Computed values

Crystal; Space group; System; Functional; Remark; Result
Ag7Nb; Fm-3m; -; PBEsol; doubtful: the cells may be in different spin or electronic states, so their differences needn't come from the stated change; K_0 127 GPa
Co5Mn; Cmmm; -; r2SCAN; -; net magnetic moment μ 1.99 μ_B/atom
Ag3Pd5; C2/m; C2/m order with 46% unlike pairs; PBEsol; -; "density of states within about 0.2 eV of the Fermi energy 0.878 states/eV per atom; total-energy difference E − E(ordered Imm2) -10.60 meV/atom"
C29H23OP; Cc; under 2 GPa; rVV10; -; calculated E_g 3.34 eV